Task: estimate the LDA result for a nanosheet of ordered MoTe0.5S0.5Se (remark: doubtful: it includes the strain energy of another functional's geometry).
Answer: mixing enthalpy ΔH_mix with respect to MoSSe and MoTeSe in the same 2D structure -0.691 meV per atom